hybrid DFT (HSE06) predicts that Tl2ZnPu3O12 (space group C2/m) has a computed least direct gap of 2.58 eV.